First-principles data

crystal; space group; method; result
Mg3Bi; P63/mmc; r2SCAN; "distance between nearest magnesium atoms 3.13 angstrom; Mg–Bi nearest-neighbor distance 3.19 angstrom"
Bi2Cs4KRb; P-6m2, no. 187; r2SCAN+rVV10; "K–Bi nearest-neighbor distance 3.68 angstrom; Rb–Bi nearest-neighbor distance 3.68 angstrom; distance between nearest cesium atoms 3.97 angstrom"
BLiO6Si2; P21, no. 4; r2SCAN; "B–O nearest-neighbor distance 1.46 angstrom; Si–O nearest-neighbor distance 1.60 angstrom; Li–O nearest-neighbor distance 1.95 angstrom"
GeRbSbSe3; P21/m, no. 11; r2SCAN+rVV10; "Ge–Se nearest-neighbor distance 2.46 angstrom; Sb–Se nearest-neighbor distance 2.77 angstrom; Rb–Se nearest-neighbor distance 3.46 angstrom"
La5MnPb3; Pbcm, no. 57; r2SCAN; "La–Mn nearest-neighbor distance 3.11 angstrom; La–Pb nearest-neighbor distance 3.28 angstrom; distance between nearest lanthanum atoms 3.48 angstrom"
Ga2Pd8Te; Immm, no. 71; r2SCAN; "Pd–Ga nearest-neighbor distance 2.58 angstrom; distance between nearest palladium atoms 2.71 angstrom; Pd–Te nearest-neighbor distance 2.75 angstrom"
Ca2PSb2Sc2; I4/mmm, no. 139; r2SCAN+rVV10; "Sc–P nearest-neighbor distance 2.43 angstrom; Ca–P nearest-neighbor distance 2.77 angstrom; Ca–Sb nearest-neighbor distance 3.16 angstrom"
CSc3Se; P21/m, no. 11; r2SCAN; "Sc–C nearest-neighbor distance 2.25 angstrom; Sc–Se nearest-neighbor distance 2.78 angstrom"
RhTe5; Cmmm; r2SCAN+rVV10; "Rh–Te nearest-neighbor distance 2.66 angstrom; distance between nearest tellurium atoms 2.98 angstrom"
half-Heusler NiSbTb; -; r2SCAN; "Ni–Sb nearest-neighbor distance 2.74 angstrom; Tb–Ni nearest-neighbor distance 2.74 angstrom"
MoNi6Sc; Pmm2, no. 25; r2SCAN; "distance between nearest nickel atoms 2.41 angstrom; Mo–Ni nearest-neighbor distance 2.53 angstrom; Sc–Ni nearest-neighbor distance 2.55 angstrom"
Na2C6O4Br2·4H2O; P-1, no. 2; r2SCAN+rVV10; "H–O nearest-neighbor distance 0.97 angstrom; C–O nearest-neighbor distance 1.24 angstrom; distance between nearest carbon atoms 1.40 angstrom; C–Br nearest-neighbor distance 1.90 angstrom; Na–O nearest-neighbor distance 2.31 angstrom"
CeHfO8Ti2; I-4, no. 82; r2SCAN; "Ti–O nearest-neighbor distance 1.85 angstrom; Hf–O nearest-neighbor distance 2.16 angstrom; Ce–O nearest-neighbor distance 2.28 angstrom"
Ir4Sc3Si4; Immm, no. 71; r2SCAN; "Ir–Si nearest-neighbor distance 2.35 angstrom; Sc–Si nearest-neighbor distance 2.76 angstrom"
Ag4Al6Ba; P-6m2, no. 187; r2SCAN; "Ag–Al nearest-neighbor distance 2.66 angstrom; Ba–Ag nearest-neighbor distance 3.44 angstrom"
Na2Cu2PoO6; C2/m; r2SCAN+U; "Cu–O nearest-neighbor distance 1.97 angstrom; Po–O nearest-neighbor distance 2.03 angstrom; Na–O nearest-neighbor distance 2.28 angstrom"
BaCuO5Tm2; Pnma, no. 62; r2SCAN+U; "Cu–O nearest-neighbor distance 1.97 angstrom; Tm–O nearest-neighbor distance 2.22 angstrom; Ba–O nearest-neighbor distance 2.61 angstrom"
CrF4Na; P21/c, no. 14; r2SCAN+U; "Cr–F nearest-neighbor distance 1.85 angstrom; Na–F nearest-neighbor distance 2.19 angstrom"
MnRh6Ga; P4/mmm; r2SCAN; "Mn–Rh nearest-neighbor distance 2.68 angstrom; distance between nearest rhodium atoms 2.68 angstrom; Rh–Ga nearest-neighbor distance 2.69 angstrom"
CaGa6Sc2; P6/mmm, no. 191; r2SCAN; "distance between nearest gallium atoms 2.42 angstrom; Sc–Ga nearest-neighbor distance 3.03 angstrom; Ca–Ga nearest-neighbor distance 3.06 angstrom"
Ba2NpO3N; Immm; r2SCAN; "Np–N nearest-neighbor distance 2.12 angstrom; Np–O nearest-neighbor distance 2.20 angstrom; Ba–O nearest-neighbor distance 2.60 angstrom"
AsZr; R3m, no. 160; r2SCAN; Zr–As nearest-neighbor distance 2.67 angstrom
Cs3Sc2Se6Y; C2/m, no. 12; r2SCAN+rVV10; "Sc–Se nearest-neighbor distance 2.75 angstrom; Y–Se nearest-neighbor distance 2.86 angstrom; Cs–Se nearest-neighbor distance 3.49 angstrom"
Eu3O10U2; C2/m, no. 12; r2SCAN; "U–O nearest-neighbor distance 2.11 angstrom; Eu–O nearest-neighbor distance 2.37 angstrom"